At the PBEsol level, the band of the bend of OH bonded to Si (the higher in wavenumber of 2 such; one mode per cell) at the reacting site after the step O-HfBr3* + H2O → O-HfBr2(OH)* + HBr (earlier: HfBr4 binds at O-H and loses Br as HBr) on α-cristobalite SiO2(101) with 4.9 single silanols per nm² (1.6 nm² cell) (remark: such values missed their lab check in r2SCAN+rVV10; the product may have lower forms) shows an ω_harm of 1048 cm^-1.